DFT results

| Formula | Space group | System | Theory | Remark | Result |
|---|---|---|---|---|---|
| γ-GaSe | R3m | - | r2SCAN + SOC | - | undoped Seebeck coefficient with scattering by density of states (600 K) -146 μV/K |
| defect spinel Zn2Ti3O8 | - | Nb at the Ti position (Nb_Ti) | r2SCAN with HSE06 band edges | further charges may be stable | transition level below conduction band (+1/0) 0.24 eV |
| TiNb2Ir3 | Cmmm | - | r²SCAN | - | energy above hull 41 meV/atom |
| P-4m2 AlGaAs2(001) [zincblende (100)] on I-42d ZnSnAs2(100), fit 4 | - | - | r2SCAN+rVV10 | not checked against measurements | valence offset (film less substrate) -0.41 eV; conduction offset (film less substrate) 0.69 eV |
| monoclinic LiHgInBr4 | C2/m | - | r2SCAN+rVV10 | - | field gradient's asymmetry (Li) 0.04; field gradient Vzz (Hg) -1.26 ×10²¹ V/m²; field gradient's asymmetry (Hg) 0.62 |
| Ba2YAg5S6 | C2/m | electrons | HSE06 + SOC | - | Seebeck coefficient at 300 K (doping 1e+21 per cm³) -17 μV/K |
| tetragonal Cu4AuZn8 | I4/mmm | - | r²SCAN | - | quadrupole coupling size (Au) 18.2 MHz; highest NQR line (Au) 9.12 MHz |
| Cu2CdGeTeSe3 | Cm | - | r2SCAN+rVV10 | - | rms displacement at 298 K (Se, a) 0.108 Å; rms displacement at 298 K (Se, b) 0.108 Å; rms displacement at 298 K (Se, c) 0.105 Å |
| hexagonal AuPbSb | P63mc | - | r2SCAN+rVV10 | - | field gradient Vzz (Au) 28.8 ×10²¹ V/m²; field gradient's asymmetry (Au) 0.00; quadrupole coupling size (Au) 381 MHz; highest NQR line (Au) 191 MHz |
| triclinic V3TeBr4Cl3 | P1 | - | r2SCAN+U+rVV10 | - | hole mass within layers 6.1 m_e; hole density of states mass 4.4 m_e; effective density of valence states at 300 K 2.4e+20 per cm³; distance to the next valence band of its spin 0.13 eV; distance to the valence top of the other spin 0.32 eV |
| Al2O3(100) (C2/m)/Bi2OS2(001) (P4/nmm) junction | - | - | r2SCAN+rVV10 with HSE06 band edges | - | valence offset (film less substrate) -2.45 eV; conduction offset (film less substrate) 3.53 eV |
| rhombohedral Bi3SbTe6 | R-3m | Se at the Te position (Se_Te), 3a site (0, 0, 0), most favorable growth conditions for the defect | r2SCAN+rVV10 with HSE06 band edges | - | formation energy with Fermi level in mid gap 0.11 eV |
| BaNb7O9(001) (P4/mmm) deposited on GeTe(11-20) (R3m) | - | - | r2SCAN+rVV10 with HSE06 band edges | this method failed a lab check: a barrier's change between two metals on one substrate | electron barrier 0.27 eV; hole barrier 0.33 eV |
| SrAl2S4 | Cccm | - | r²SCAN | - | electron polaron mass 1.2 m_e |
| YSc3Se6 | P21/m | Mn on Sc's site, site 2e at 0.71 0.25 0.98, in the growth that favours it most | r2SCAN with HSE06 band edges | - | formation energy with Fermi level at valence band top (charge +2) 0.51 eV; formation energy with Fermi level at valence band top (charge +1) 0.19 eV; formation energy with Fermi level at valence band top (charge 0) 0.39 eV; formation energy with Fermi level at valence band top (charge -1) 0.92 eV |
| tetragonal Tl2CuAuCl6 | I4/mmm | - | r2SCAN+rVV10 shifted to the HSE06 gap | - | refractive index at 589 nm 1.39 |